Formula	Space group	Case	Theory	Remark	Result
amorphous In-Ga-Zn-O (In:Ga:Zn = 1:1:4)	-	Zn atom (neighbours O at 1.90, 1.93 and 2.01 Å; nearest metal Zn at 2.75 Å; 1.76 Å from the defect) at an O vacancy (charge +1; the missing O was bonded to 1 In and 2 Zn; nearest metals Zn at 1.8 Å, In at 1.9 Å, Zn at 1.9 Å, Zn at 2.9 Å and In at 3.0 Å)	LAK on r2SCAN geometries	not checked against measurements; a learned potential made the glass; the isotropic part lacks core polarization; this form is never the stable one in HSE06	isotropic ⁶⁷Zn hyperfine coupling 77.0 MHz; principal ⁶⁷Zn hyperfine value (smallest in size) 67.0 MHz; principal ⁶⁷Zn hyperfine value (middle in size) 69.0 MHz; principal ⁶⁷Zn hyperfine value (largest in size) 95.0 MHz
the reaction Ru(cymene)(chd)* → Ru(cyclo[C(C(CH3)2)CHCHC(CH3)CHCH])(chd)* + H* on Ru(0001)	-	chd: 1,3-cyclohexadiene, cymene: p-cymene	harmonic transition-state theory on optB88-vdW//rev-vdW-DF2	the same calculation in rev-vdW-DF2 missed its lab check on barriers	log10 of the forward rate constant in s⁻¹ (200 °C) 10.5; log10 of the forward rate constant in s⁻¹ (300 °C) 10.9; log10 of the forward rate constant in s⁻¹ (400 °C) 11.3; log10 of the reaction probability per collision from the gas (300 °C) 0.0
H impurity at the fcc-Cu Σ13(431)[-111] STGB	-	one impurity atom per 0.98 nm²	RPBE	only its sign in r2SCAN was checked against measurements	Rice-Wang change in the work of separation per solute atom (negative if embrittling) (solute at its most stable site on either fracture surface) -0.50 eV
electron-attachment-induced fragmentation of vapor-phase TiFCl into TiCl⁻ and neutral F	-	-	CCSD(T)//ωB97X-D3(BJ)	not checked against measurements	thermochemical threshold energy at 0 K 5.26 eV
dried amorphous SiO2 surface with strained, exposed Si and a free OH density of 1.4 nm⁻²	-	C atom (in C3H5O2; bonded to 2 H and 2 C) of reacted EtCOOH (split into C3H5O2 (on Si) and H (on O)), coverage 0.69 × 10¹⁴ cm⁻²	r2SCAN ΔSCF on r2SCAN+rVV10 geometries	not checked against measurements; one small patch, and a learned potential made the glass; the surface is metastable, as it has a lower form; other products may be lower	core-level C 1s binding-energy shift (relative to C bonded to 2 H and 2 C in gaseous EtCOOH) 0.03 eV; initial-state part of the C 1s shift (relative to C bonded to 2 H and 2 C in gaseous EtCOOH) 0.65 eV; final-state (screening) part of the C 1s shift (relative to C bonded to 2 H and 2 C in gaseous EtCOOH) -0.62 eV
scission of a ring bond in cyclo[CCCH2CHCCCH2CH]*, yielding CCH2CHCCCH2CHC*, on Ir(111)	-	-	optB88-vdW//rev-vdW-DF2	the same calculation in rev-vdW-DF2 missed its lab check	activation barrier from the adsorbed reactant 1.31 eV
the reaction MoO2Cl2* + AlH3* → AlH3Cl* + MoO2Cl* on Mo(110)	-	-	harmonic transition-state theory on optB88-vdW//rev-vdW-DF2	the same calculation in rev-vdW-DF2 missed its lab check on barriers; a bond is so stretched that an adsorbate may be little more than its pieces; only an estimate, as no saddle converged	log10 of the backward rate constant in s⁻¹ (300 °C, per site at unit coverages) -0.7
antipolar orthorhombic (Pbca) Hf0.5Zr0.5O2 doped with 6.25 cat.% Cd, charge-compensated by oxygen vacancies on 3.12% of the O sites	-	zero stress, one Hf15Zr15Cd2O62 special quasirandom structure (SQS)	DFT-LDA	not checked against measurements	calculated band gap (counting any defect levels) 3.28 eV
isolated neutral Li–Ti atom pair	-	lowest electronic state found, relative to the separated-atom limit	scalar-relativistic Hartree-Fock	not checked against measurements	interaction energy (2.2 Å apart) 1.012 eV
NH3-mediated hydrolytic cleavage of the Si–Si bond of the silicon model cluster SiH(SiH3)2-SiH3 in water	-	with 3 extra explicit water molecules and 1 M etchant, via an associative route	PBE0-D3(BJ)/SMD//B3LYP-D4	this method missed its lab check; the change with temperature is unreliable	log10 of the Eyring rate per bond in s⁻¹ (80 °C, 1 mol/L of etchant) -3.4
Ge(100)-p(2×2) (bare surface, buckled dimers)	-	GeH4 adsorbed, slab cell with a surface area of 1.28 nm²	transition-state theory on rev-vdW-DF2//r2SCAN+rVV10	this method missed its lab check on desorption	Arrhenius activation energy of molecular desorption (250 °C) 0.21 eV; log10 of the rate constant of molecular desorption in s⁻¹ (150 °C) 12.1; log10 of the rate constant of molecular desorption in s⁻¹ (250 °C) 12.6; log10 of the rate constant of molecular desorption in s⁻¹ (350 °C) 12.9; log10 of the rate constant of molecular desorption in s⁻¹ (450 °C) 13.0
the gas-phase abstraction Cu(iPr-amd) + Cl → Cu(CH3CH(CH2)NC(CH3)NCH(CH3)CH3) + HCl	-	iPr-amd: N,N'-diisopropylacetamidinate	r2SCAN-D4//ωB97X-D3(BJ)	the same calculation in ωB97M-V missed its lab check on transition metals' reaction enthalpies	reaction enthalpy at 298 K -84.5 kJ/mol
a-In-Ga-O (cation ratio In:Ga = 1:5)	-	O atom (bonded to 1 In and 2 Ga; 3.15 Å from the defect) at interstitial H (charge +1; as a hydroxyl; nearest metals In at 2.4 Å, Ga at 2.5 Å, In at 2.6 Å, Ga at 3.0 Å and Ga at 3.4 Å)	r2SCAN meta-GGA	not checked against measurements; a learned potential made the glass; without the cell's charged background, about 0.2 eV higher per unit of positive charge; with the core hole its sign may differ	initial-state O 1s binding-energy shift (relative to its element's mean in the defect-free film) 0.21 eV; initial-state O 1s binding-energy shift (relative to the same atom without the defect) 0.20 eV
bare (101) surface of anatase TiO2	-	ordered monolayer of the sulfonic acid C18H38O3S (R-SO3H → RSO3* + H*, R = octadecyl, H* on a surface anion)	rev-vdW-DF2	this kind of calculation missed its lab check	packing density with the lowest energy per molecule (out of 2.58, 3.45 and 5.17) 2.58 molecules/nm²
splitting of a free RhBr(CO)2 molecule into neutral Rh(CO)2 and Br fragments	-	-	PBE0-D3(BJ)//ωB97X-D3(BJ)	not checked against measurements	bond dissociation energy at 0 K 3.19 eV
P6₃mc phase of ZnO with 1.39% of its zinc atoms replaced by indium (5.9×10²⁰ cm⁻³)	-	periodically doped with neutral impurities, r2SCAN cell parameters from before doping, excluding SOC	LAK on r2SCAN geometries	the same calculation in HSE06 missed its lab check	calculated change in the band gap (undoped host with as many electrons in jellium) -0.004 eV; rise of the absorption edge (undoped host with as many electrons in jellium) 0.920 eV; optical effective mass (undoped host with as many electrons in jellium) 0.398 m_e; unscreened plasma energy (undoped host with as many electrons in jellium) 1.43 eV
V_O in a-In-Ga-Zn-O (In:Ga:Zn = 5:1:6)	-	Δμ = 0 relative to ½O2, EF = CBM, sample 3 with 162 atoms	HSE06 hybrid DFT	a learned potential made the glass; not checked against measurements	formation energy at the most stable site (charge +2) 1.46 eV; formation energy at the most stable site (charge 0) 2.37 eV
the aqueous conversion of [Ba(NH3)(H2O)8]²⁺ (capped square antiprismatic, singlet) to [Ba(NH3)(H2O)7]²⁺ (square antiprismatic, singlet)	-	balanced by liquid water	PBE0-D3(BJ)/SMD//B3LYP-D4 with no outer waters	not checked against measurements	standard Gibbs energy change at 25 °C -12.2 kJ/mol
Co(CH2CHCH2)* + H* -> Co* + CH3CHCH2* on cobalt(0001)	-	-	rev-vdW-DF2	this method puts whole depositions too far uphill	reaction energy (each species adsorbed separately) 0.14 eV
gas-phase reaction HfCl3(OSiMe3) → HfCl3 + OSiMe3	-	-	ωB97M-V//PBE0-D3(BJ)	not checked against measurements	bond dissociation enthalpy at 298 K 586.1 kJ/mol; Gibbs energy of reaction at 298 K and 1 bar 533 kJ/mol; Gibbs energy of reaction at 500 K and 1 bar 494 kJ/mol; Gibbs energy of reaction at 700 K and 1 bar 456 kJ/mol
lutetium-doped tetragonal ZrO2 (space group P42/nmc) with Lu on 12.5% of its cation sites and compensating vacancies on 3.12% of its O sites	-	zero stress, one Zr28Lu4O62 special quasirandom structure (SQS)	DFT-LDA	not checked against measurements	mean optical permittivity 5.44
the second transition state in the aqueous cleavage of the Si-O bond of Si(OH)3-OSi(OH)3 (a cluster model of SiO2) by HF with acetic acid	-	3 further explicit waters, etchant at 1 mol/L, its parts already together, associative path; at this point: H transfer	ωB97M-V/SMD//B3LYP-D4	-	Si-O Wiberg bond order (bond to the leaving group) 0.39; intrinsic atomic orbital charge on the central Si 1.92 e; intrinsic atomic orbital charge on the leaving O -0.92 e
one Rh atom on free-standing monolayer 1T-HfS2 with one S vacancy in the upper face	-	-	HSE06+rVV10 on r2SCAN+rVV10 geometries	not checked against measurements	barrier to pass through the sheet from where it lands (from above) 1.36 eV; barrier to pass through the sheet from where it lands (from below) 1.48 eV
bare α-Al2O3(0001)	-	surface Al atom (bonded to 5 O; 0.6 Å below the adsorbate-free surface's top heavy atom) beside reacted ZnEt2 (split into C2H5Zn (on O) and C2H5 (on Al)), coverage 0.73 per nm²	HSE06 ΔSCF on r2SCAN+rVV10 geometries	its lab check passed, but had no case like this; other products may be lower	core-level Al 2p3/2 binding-energy shift (relative to the substrate's own line) -0.08 eV
amorphous InGaZnO4 cooled from the melt at 3 K/ps	-	In atom (neighbours O at 2.15, 2.25, 2.26, 2.39 and 2.45 Å; nearest metal Ga at 3.10 Å; 1.84 Å from the defect) with the most spin in its sphere at an O vacancy (charge +1; the missing O was bonded to 3 In; nearest metals In at 1.8 Å, In at 2.3 Å, In at 2.4 Å, Ga at 2.9 Å and Ga at 3.5 Å)	r2SCAN meta-GGA	not checked against measurements; a learned potential made the glass; it may ionize in a larger cell; this method's Ga and In couplings were 30 to 70% too small in two measured radicals; the isotropic part lacks core polarization; this form is never the stable one in HSE06	isotropic ¹¹⁵In hyperfine coupling 4279 MHz; principal ¹¹⁵In hyperfine value (smallest in size) 4223 MHz; principal ¹¹⁵In hyperfine value (middle in size) 4224 MHz; principal ¹¹⁵In hyperfine value (largest in size) 4388 MHz
polar o-phase (Pca21) Hf0.5Zr0.5O2 (011) film with 8 layers of metal ions and vacuum on both sides	-	polar axis c, Hf and Zr in alternate planes, in-plane lattice relaxed, with areas as cut, with 1 × (OH⁻ added on the positive face and H⁺ added on the negative face) per 37 Å² cell	PBEsol on r2SCAN+rVV10 geometries	not checked against measurements; sensitive to the arrangement of H	vacuum level at the polarization's positive face minus that at its negative face 0.88 eV
cubic Y2O3	Ia-3	Ce on Y's site, on the 8a site with 6 O neighbours at a mean 2.28 Å	DD-RSH-CAM	the carriers may be the host's own; a charge may not be stable; not checked against measurements	lowest stable charge -1 e
hydroxyl-terminated wurtzite ZnO(0001) with bridging OH at a surface density of 5.6 nm⁻²	-	C atom (in C2H6Al; bonded to 3 H and Al; C-Al 2.00 Å) of reacted AlMe2Cl (split into C2H6Al (on O) and Cl (on Zn)), coverage 0.92 × 10¹⁴ cm⁻²	PBEsol ΔSCF on r2SCAN+rVV10 geometries	its lab check passed, but had no case like this; the slab has an unscreened polarization field; the slab's own field lowers the top's lines by roughly 0.2 eV against the substrate's; other products may be lower	core-level C 1s binding energy (from the vacuum level of the adsorbate-free surface, calibrated to one measured line) 286.66 eV
reaction Ni(Me-amd)* → Ni* + Me-amd* on Al/Ni-terminated NiAl(110) precovered with 12.8 Al per nm²	-	0.94 nm² cell, Me-amd: N,N'-dimethylacetamidinate	harmonic transition-state theory on optB88-vdW//rev-vdW-DF2	the same calculation in rev-vdW-DF2 missed its lab check on clean surfaces' barriers; the surface itself rearranges	log10 of the forward rate constant in s⁻¹ (200 °C) 11.3; log10 of the forward rate constant in s⁻¹ (300 °C) 11.7; log10 of the forward rate constant in s⁻¹ (400 °C) 12.0; log10 of the backward rate constant in s⁻¹ (300 °C, per site at unit coverages) 9.7
organosilicate glass (SiCOH) with CH3/Si = 1/3 (Si30C10O55H30 model)	-	one Cl2 molecule, static, min.-energy site, 1 cell, d(center–nearest atom) = 2.51 Å in pristine glass, min. contact d(Cl···H) = 2.92 Å	r2SCAN+rVV10	the glass is a bond-switching model	harmonic wavenumber of the guest with the glass held still (highest mode) 550 cm-1; harmonic wavenumber of the guest with the glass held still (2nd highest mode) 80 cm-1; harmonic wavenumber of the guest with the glass held still (3rd highest mode) 70 cm-1; harmonic wavenumber of the guest with the glass held still (4th highest mode) 60 cm-1; harmonic wavenumber of the guest with the glass held still (5th highest mode) 60 cm-1; harmonic wavenumber of the guest with the glass held still (6th highest mode) 30 cm-1
one excess La atom in organosilicate low-k dielectric (SiCOH) with 1/4 of bridges as CH2	-	in charge state +1, mean value across supercells	r2SCAN meta-GGA	not checked against measurements; the glass is a bond-switching model; a lower path may be missing; a saddle is unconfirmed	barrier to migrate 10 Å from its lowest site 2.72 eV
oxidative attack of peracetic acid on the Si–Ge bond of Si(OH)3–GeH3 (a cluster mimicking SiGe) in aqueous medium	-	stepwise oxidation mechanism, 3 additional explicit waters, etchant concentration 1 mol/L	ωB97M-V/SMD//B3LYP-D4	this method missed its lab check	electronic energy of the reactant complex relative to the separated reactants -46.9 kJ/mol; electronic energy of the first transition state relative to the separated reactants (Si-O forms and H transfer) 11.1 kJ/mol; electronic energy of the first intermediate relative to the separated reactants (adduct) -2.3 kJ/mol; electronic energy of the second transition state relative to the separated reactants (H transfer) -2.3 kJ/mol; electronic energy of the second intermediate relative to the separated reactants (adduct) -16.4 kJ/mol; electronic energy of the third transition state relative to the separated reactants (Ge-O forms, Si-Ge breaks, O-O breaks and H transfer) 12.5 kJ/mol